We ran r2SCAN+rVV10 on a free-standing (-111) slab of monoclinic (P21/c) HfO2 with 5 cation layers (44 Å² surface cell, 1 × (one O swapped for 2 Cl) on each of the top and bottom faces) (remark: not checked against measurements) and found that its mean bond length in cation layer 1 (counted from the surface, mean of both faces) is 2.170 Å, its mean bond length in cation layer 2 (counted from the surface, mean of both faces) is 2.125 Å and its mean bond length in cation layer 3 (counted from the surface, mean of both faces) is 2.124 Å.

We ran r2SCAN+rVV10 on a freestanding Hf0.5Zr0.5O2 membrane with (100) faces and 6 cation layers, derived from the antipolar orthorhombic Pbca polymorph ((hkl) in the 10.0 × 5.2 × 5.1 Å cell setting, Hf/Zr ordered in alternate planes, 1×2 in-plane supercell, no adsorbates) (remark: not checked against measurements) and found that its mean bond length in cation layer 1 (counted from the surface, mean of both faces) is 2.080 Å, its mean bond length in cation layer 2 (counted from the surface, mean of both faces) is 2.137 Å and its mean bond length in cation layer 3 (counted from the surface, mean of both faces) is 2.143 Å.